Simulation summary

Within r2SCAN+rVV10, a Mg atom (bonded to 10 C) of gaseous bis(ethylcyclopentadienyl)magnesium (Mg(EtCp)2) (free molecule) is found to have a minimum bond distance r_min(Mg–C) of 2.31 Å and a largest bond length d(Mg–C) of 2.33 Å.